monoclinic Ag3CaGa3 (P2_1/m, no. 11), (0 0 1) face, film thickness 8.9 Å by r2SCAN meta-GGA => density of states within about 0.2 eV of the Fermi level 0.390 states/eV per atom
tetragonal ordered MgIn0.75Ga0.25 (P4/mmm, no. 123), (1 1 0) face, film thickness 11.3 Å by HSE06 hybrid DFT (remark: doubtful) => density of states within about 0.2 eV of the Fermi level 0.448 states/eV per atom
tetragonal GeHf4Ni (I422, no. 97) by DFT (PBEsol) => density of states within about 0.2 eV of the Fermi level 1.153 states/eV per atom, shear modulus (Hill average) 33.11 GPa, Young's modulus (Hill average) 91.96 GPa, elastic constant C11 190.3 GPa, elastic constant C12 114.3 GPa, elastic constant C13 125.8 GPa
Mg2Sc2Ir4B (I4/mmm), (101) surface, 18.7 Å film by HSE06 hybrid DFT => density of states within about 0.2 eV of the Fermi level 0.179 states/eV per atom
cubic AlCu2Ti (Fm-3m, no. 225), (1 1 0) face, film thickness 8.4 Å by r2SCAN meta-GGA => density of states within about 0.2 eV of the Fermi level 0.590 states/eV per atom
monoclinic STeTi (P2/m, no. 10) by r²SCAN+D3(BJ) => density of states within about 0.2 eV of the Fermi level 0.278 states/eV per atom
tetragonal GeTi2 (I4/mcm, no. 140), (1 0 1) face, film thickness 11.7 Å by DFT-LDA => density of states within about 0.2 eV of the Fermi level 0.817 states/eV per atom
hexagonal GaPdU (P-62m, no. 189), (10-10) face, film thickness 5.9 Å by DFT-LDA => density of states within about 0.2 eV of the Fermi level 2.839 states/eV per atom, spin polarisation near the Fermi level 73.98 %, largest spin moment on one atom 2.300 μB
hexagonal Al3PdSc3Si2 (P-62m, no. 189), (10-10) face, film thickness 5.7 Å by r2SCAN meta-GGA => density of states within about 0.2 eV of the Fermi level 0.361 states/eV per atom
tetragonal HfSiTa (P4/nmm, no. 129) by r2SCAN meta-GGA => density of states within about 0.2 eV of the Fermi level 0.371 states/eV per atom
trigonal SiSnTe3 (P-31m, no. 162) by N12 => density of states within about 0.2 eV of the Fermi level 0.420 states/eV per atom
triclinic Ag8Cu (P-1, no. 2) by TM => density of states within about 0.2 eV of the Fermi level 0.260 states/eV per atom
tetragonal NiV (P4/nmm, no. 129), (1 1 0) face, film thickness 10.4 Å by DFT (PBEsol) => density of states within about 0.2 eV of the Fermi level 1.074 states/eV per atom
Au6Ag5Sn (C2/m), (010) surface, 13.1 Å film by HSE12s => density of states within about 0.2 eV of the Fermi level 0.229 states/eV per atom
Ti3Pd3Ge2Si, (10-10) film, about 11 Å thick (on the ordered crystal's own axes), with Ta for the outermost Ge by HSE06 hybrid DFT => density of states within about 0.2 eV of the Fermi level 0.694 states/eV per atom
monoclinic C2Nb2V (C2/m, no. 12), (0 0 1) face, film thickness 22.1 Å by optB88-vdW => density of states within about 0.2 eV of the Fermi level 0.564 states/eV per atom
Zr2NiCu (P21/m), (010) surface, 4.1 Å film by HSE06 hybrid DFT => density of states within about 0.2 eV of the Fermi level 0.447 states/eV per atom
CaPd2Au4 (I4/mmm), (101) surface, 8.4 Å film by r2SCAN meta-GGA (remark: doubtful) => density of states within about 0.2 eV of the Fermi level 0.333 states/eV per atom
tetragonal MoNZr (P4/nmm, no. 129), (1 0 0) face, film thickness 11.2 Å by DFT (PBEsol) => density of states within about 0.2 eV of the Fermi level 0.632 states/eV per atom
tetragonal AlGa2LaMg (I-4m2, no. 119), (1 0 0) face, film thickness 6.5 Å by DFT (PBEsol) => density of states within about 0.2 eV of the Fermi level 0.819 states/eV per atom
Mg4Au5Al (P4/mmm) by DFT-LDA => density of states within about 0.2 eV of the Fermi level 0.245 states/eV per atom
tetragonal AgCu2Mg3 (P4/mmm, no. 123), (1 1 0) face, film thickness 4.4 Å by r²SCAN+SOC (remark: doubtful) => density of states within about 0.2 eV of the Fermi level 0.462 states/eV per atom
orthorhombic F5Rb2Ti (Immm, no. 71), (0 1 0) face, film thickness 12.6 Å by DFT (PBEsol) => density of states within about 0.2 eV of the Fermi level 0.422 states/eV per atom, spin polarisation near the Fermi level 93.14 %, largest spin moment on one atom 0.788 μB
GaTiZn, film, in (11-20) orientation,, approximately 8 Å thick, with In on the outermost Ga sites by r2SCAN meta-GGA => density of states within about 0.2 eV of the Fermi level 0.567 states/eV per atom